Computed values

According to harmonic transition-state theory on optB88-vdW//rev-vdW-DF2, the reaction Al(CH3)3* → Al(CH3)2* + CH3* on Al/Rh-terminated RhAl(110) precovered with 7.9 CH3 per nm² (1.01 nm² cell) (remark: the same calculation in rev-vdW-DF2 missed its lab check on clean surfaces' barriers; the barrier may be too high, as the path starts above the reactants' lowest state) has a log10(k_rev/s⁻¹) at 300 °C, per site at unit coverages of 8.9 and a log₁₀ of the reaction probability per gas-surface collision at 300 °C, without blocking by the layer of -18.4.
At the optB88-vdW//rev-vdW-DF2 level, Rh(acac)3* + O* → Rh(acac)2* + CH3C(O)2CHC(CH3)O* on Rh(100) (acac: acetylacetonate) (remark: this method puts whole depositions too far uphill) shows a surface reaction energy ΔE, each adsorbate in its own cell of -1.05 eV.
According to LDA + Kubo-Greenwood on PBEsol geometries, anti-site disordering in AlY [Cmcm] (LRO parameter 0.75, ordered = 1, random = 0, no phonons, orientation-averaged) (remark: not checked against measurements; even the perfect host changes shape in PBEsol, so it may not keep this structure; the lattice partly rebuilt itself on relaxing; a cell changed shape, which a film might not allow) has a residual electrical resistivity of 177 micro-ohm cm.
According to DFT (PBEsol), aluminium arsenide (AlAs) [F-43m] (under [100] uniaxial compressive stress) has a true compressive stress at 0.8% compression of 0.55 GPa, a true compressive stress at 2% compression of 1.33 GPa, a true compressive stress at 4% compression of 2.55 GPa, a true compressive stress at 6% compression of 3.60 GPa, a true compressive stress at 8% compression of 4.47 GPa and a true compressive stress at 10% compression of 5.20 GPa.
According to DFT (r2SCAN), Ru diffusion along the Σ9 (221)[1-10] symmetric tilt grain boundary in fcc Ir (remark: this method missed its lab check; not relaxed in its magnetic state) has an activation energy in the easiest direction minus the bulk value of -1.43 eV and an activation energy in the easiest direction minus the bulk value, plus the segregation energy of -1.48 eV.
According to HISS + one-dimensional multiphonon theory with HSE06 coupling, the C_Ge–S_Ge pair in germanium (Ge) (net magnetization 1 μB (q = +1), 0 μB (q = 0)) (remark: from an extrapolated curve; such values missed their lab check badly, and real capture can be far faster) has a direct multiphonon hole capture cross-section at 300 K, charge state 0 of 4e-17 cm².
According to DD-PBE0, interstitial O in amorphous In-Zn-O with an In/Zn atomic ratio of 2/1 (site hosting a peroxo group at defect charge 0, each O bound to two In (2.21, 2.37 Å for one and 2.18, 2.18 Å for the other), Fermi level at the bottom of the conduction band, with respect to 1/2 O2) (remark: a learned potential made the glass; not checked against measurements, and a related check on crystals missed; a single hole may be bound too weakly; one site in one model; includes a lasting rearrangement of the glass) has a formation energy in charge state -1 of 0.57 eV.
At the ωB97X-D3(BJ) level, the transition state of the gas-phase oxidative addition Rh(hfac)(CO) + CH3OH → RhH(CH3O)(hfac)(CO) (singlet path; hfac: hexafluoroacetylacetonate) shows a distance between the O and H atoms of the bond being broken of 1.55 angstrom, a MBO of the breaking O–H bond of 0.26, a Rh-O distance (forming bond) of 2.00 angstrom, a Rh–O Mayer bond order (forming bond) of 0.66, a Rh-H distance (forming bond) of 1.53 angstrom and a Rh–H Mayer bond order (forming bond) of 0.75.